Simulation summary

With r²SCAN+rVV10, we obtain for C$_{18}$H$_{15}$FO [Pc] a stiffness coefficient c$_{11}$ of 18.7 GPa, a stiffness coefficient c$_{12}$ of 9.7 GPa, a stiffness coefficient c$_{13}$ of 13.4 GPa, a stiffness coefficient c$_{22}$ of 20.0 GPa, a stiffness coefficient c$_{23}$ of 9.7 GPa and a stiffness coefficient c$_{33}$ of 16.0 GPa. Calculations on CaZnO2 [Pna21] with r2SCAN yield a stiffness coefficient c$_{11}$ of 145 GPa, a stiffness coefficient c$_{12}$ of 116 GPa, a stiffness coefficient c$_{13}$ of 85.3 GPa, a stiffness coefficient c$_{22}$ of 148 GPa, a stiffness coefficient c$_{23}$ of 98.3 GPa and a stiffness coefficient c$_{33}$ of 79.0 GPa. With r2SCAN, we obtain for BaSrAgZn [Amm2] a stiffness coefficient c$_{44}$ of 9.6 GPa, a stiffness coefficient c$_{55}$ of 10.7 GPa and a stiffness coefficient c$_{66}$ of 8.5 GPa. With r2SCAN, we obtain for PuOsB$_{4}$ [Pbam] a stiffness coefficient c$_{11}$ of 517 GPa, a stiffness coefficient c$_{12}$ of 105 GPa, a stiffness coefficient c$_{13}$ of 128 GPa, a stiffness coefficient c$_{22}$ of 522 GPa, a stiffness coefficient c$_{23}$ of 123 GPa and a stiffness coefficient c$_{33}$ of 441 GPa. Calculations on apatite-type Ba$_{5}$Mn$_{3}$O$_{12}$F with r²SCAN+U yield a stiffness coefficient c$_{11}$ of 100 GPa, a stiffness coefficient c$_{12}$ of 48.7 GPa, a stiffness coefficient c$_{13}$ of 45.6 GPa, a stiffness coefficient c$_{33}$ of 114 GPa and a stiffness coefficient c$_{44}$ of 25.7 GPa. With r2SCAN, we obtain for Cu$_{2}$CdSiTe$_{2}$S$_{2}$ [C2] a stiffness coefficient c$_{46}$ of 1.2 GPa. With r2SCAN, we obtain for Ti$_{6}$RhIr [Cmmm] a stiffness coefficient c$_{11}$ of 245 GPa, a stiffness coefficient c$_{12}$ of 104 GPa, a stiffness coefficient c$_{13}$ of 108 GPa, a stiffness coefficient c$_{22}$ of 262 GPa, a stiffness coefficient c$_{23}$ of 122 GPa and a stiffness coefficient c$_{33}$ of 249 GPa. Calculations on V$_{2}$Cr$_{2}$C$_{3}$ [C2/m] with r2SCAN yield a stiffness coefficient c$_{46}$ of -8.2 GPa. With r2SCAN, we obtain for ScTi2Pt2In3 [Amm2] a stiffness coefficient c$_{44}$ of 57.2 GPa, a stiffness coefficient c$_{55}$ of 64.2 GPa and a stiffness coefficient c$_{66}$ of 65.2 GPa. Calculations on SrRh$_{12}$Si$_{6}$ [R$\bar{3}$m] with r2SCAN yield a stiffness coefficient c$_{11}$ of 271 GPa, a stiffness coefficient c$_{12}$ of 136 GPa, a stiffness coefficient c$_{13}$ of 105 GPa, a stiffness coefficient c$_{33}$ of 286 GPa, a stiffness coefficient c$_{44}$ of 53.0 GPa and a stiffness coefficient c$_{14}$ of -26.8 GPa. Calculations on CaMgAg2 [P4/mmm] with r2SCAN yield a stiffness coefficient c$_{11}$ of 67.6 GPa, a stiffness coefficient c$_{12}$ of 45.3 GPa, a stiffness coefficient c$_{13}$ of 39.3 GPa, a stiffness coefficient c$_{33}$ of 87.8 GPa, a stiffness coefficient c$_{44}$ of 25.2 GPa and a stiffness coefficient c$_{66}$ of 41.6 GPa. Calculations on ordered Ca$_{4}$As$_{0.5}$P$_{2.5}$ [I$\bar{4}$] with r2SCAN yield a stiffness coefficient c$_{11}$ of 102 GPa, a stiffness coefficient c$_{12}$ of 26.7 GPa, a stiffness coefficient c$_{13}$ of 25.7 GPa, a stiffness coefficient c$_{33}$ of 107 GPa, a stiffness coefficient c$_{44}$ of 22.8 GPa and a stiffness coefficient c$_{66}$ of 19.7 GPa. Calculations on Rb$_{3}$SbSe$_{3}$ [P2$_{1}$3] with r²SCAN+rVV10 yield a stiffness coefficient c$_{11}$ of 26.4 GPa, a stiffness coefficient c$_{12}$ of 8.9 GPa and a stiffness coefficient c$_{44}$ of 7.1 GPa. Calculations on Fe$_{5}$Ni$_{4}$ [I4/mmm] with r2SCAN yield a stiffness coefficient c$_{11}$ of 336 GPa, a stiffness coefficient c$_{12}$ of 66.2 GPa, a stiffness coefficient c$_{13}$ of 164 GPa, a stiffness coefficient c$_{33}$ of 267 GPa, a stiffness coefficient c$_{44}$ of 109 GPa and a stiffness coefficient c$_{66}$ of 27.1 GPa. With r2SCAN, we obtain for Cs2Sr2(CO3)3 [I213] a stiffness coefficient c$_{11}$ of 83.3 GPa, a stiffness coefficient c$_{12}$ of 23.3 GPa and a stiffness coefficient c$_{44}$ of 11.6 GPa. With r2SCAN, we obtain for Nb$_{2}$W$_{3}$Mo$_{2}$ [C2/m] a stiffness coefficient c$_{44}$ of 95.2 GPa, a stiffness coefficient c$_{55}$ of 114 GPa, a stiffness coefficient c$_{66}$ of 94.8 GPa, a stiffness coefficient c$_{15}$ of -24.2 GPa, a stiffness coefficient c$_{25}$ of 0.1 GPa and a stiffness coefficient c$_{35}$ of 23.3 GPa.